Computed values

crystal; symmetry; case; method; result
BaNiGe; Pnma; -; PBEsol; electronic DOS in a window of about ±0.4 eV centered on the Fermi energy 0.600 states/eV per atom
hexagonal W₂V₃C₅; #187; -; OFR2; calculated E_gap 0.00 eV
tetragonal Al₃P₂As; #119; +1% biaxial strain in the (110) plane, other dimensions held; LDA; "strain-induced change in total energy 2.395 meV per atom; mean biaxial stress (tension positive) 1.831 GPa"
Sc2GaAlN4; I-4; -; PBEsol; "elastic stiffness constant C13 149.6 GPa; elastic stiffness constant C33 187.2 GPa; elastic stiffness constant C44 98.64 GPa; Poisson's ratio (Hill) 0.349; polycrystalline P-wave velocity 7.745 km s⁻¹; v_t (polycrystal) 3.734 km s⁻¹"
rhombohedral In₆GaP₂As₅; #160; -; BEEF-vdW; calculated E_gap 0.00 eV
Ag2HgSiSTe3; Cm; -; HSE06; calculated E_gap 1.12 eV
BaSrZn2SiSn; P3m1; -; LDA; electronic DOS in a window of about ±0.2 eV centered on the Fermi energy 0.280 states/eV per atom
Y3Ag2Al; P4/mmm; -; r2SCAN; "electronic DOS in a window of about ±0.2 eV centered on the Fermi energy 0.523 states/eV per atom; Drude plasma energy ħω_p averaged over directions 3.413 eV; unscreened plasma energy in the basal plane 3.734 eV; ω_p ∥ c 2.659 eV; directionally averaged resistivity–mean free path product 20.52 10⁻¹⁶ Ω m²; basal-plane ρλ 17.91 10⁻¹⁶ Ω m²"